Simulation summary

Within r2SCAN+rVV10, CdI2-type vanadium diiodide is found to have a volume of 32 Å³ per atom. trigonal Hg4CdS5 [P3m1] was studied in HSE06+D3, where its volume equals 25 Å³ per atom.